At the r2SCAN+rVV10 level, amorphous Si58C19H16O7 at 2.481 g/cm³ (remark: a learned potential made the glass) shows a harmonic heat capacity (500 K) of 0.989 J/(g K) and a harmonic heat capacity (600 K) of 1.04 J/(g K).